First-principles data

formula, symmetry, method, remark, formation energy per atom [eV/atom]
ScTi4In5, P4/mmm, optPBE-vdW, doubtful: it includes the strain energy of another functional's geometry, -0.18